Computed values

Si substituting for Ni at the (011) twin boundary in MnP-type NiSi, one antisite atom per 0.66 nm² / DFT-r2SCAN (remark: not checked against measurements) / E_seg,min (from a substitutional site in bulk NiSi, negative if bound): -0.37 eV